compound  symmetry  system  theory  heat of solution of Ge [eV]  heat of solution of Ge at saturation [eV]  change of volume by one atom of Ge [Å³]
tetragonal C4NbTa4  I4/m, #87  dilute Ge impurity  r²SCAN  3.79  4.31  13.2